Calculated properties

When AuNaSnZn2 in I4mm, no. 107 is calculated with HISS, the density of states within about 0.2 eV of the Fermi energy is 0.374 states/eV per atom.